Computed values

Q: What does DFT (PBEsol) give for the GaAu₃Mg₄ (110) surface in P4/mmm (9.3 Å film)?
A: The calculated band gap is 0.0 eV.

Task: estimate the HSE12s result for Ag substituting for Ni in Rh3Ni in Pm-3m (1 in 8).
Answer: density of states within about 0.4 eV of the Fermi level 0.466 states/eV per atom, spin polarisation near the Fermi level -53.12 % and largest spin moment on one atom 1.535 μB

Task: estimate the DFT (r2SCAN) result for P at the O position (site 2 of 4) in TiCaGe₂O₇ in C2 (1 in 21).
Answer: net spin moment of the cell 1 μB and largest spin moment on one atom 0.383 μB

Q: What does DFT (r2SCAN) give for a neutral Cu vacancy in CaMg8Cu4 in C2/m (26-atom cell, from the pure elements)?
A: The formation energy is 1.2 eV.